formula & symmetry & system & functional & electronic DOS in a window of about ±0.4 eV centered on the Fermi energy [states/eV per atom] & spin polarization near the Fermi level [%] & total spin moment per cell [Bohr magnetons] & maximum spin magnetic moment on a single atom [Bohr magnetons] \\
\hline
CrIr3 & P63/mmc & neutral Ir-on-Cr antisite, 24-atom cell & r2SCAN-L & 0.888 & 28.95 & 5.175 & 1.747 \\